DFT results

r2SCAN+U predicts that the europium neptunium oxide EuNpO₄ in C2/c, #15 has a theoretical min. direct gap of 0.44 eV and a theoretical band gap including spin-orbit coupling of 0.28 eV.

HSE06 hybrid DFT predicts that LiMnPa2Se6 in R3 has a theoretical min. direct gap of 2.00 eV.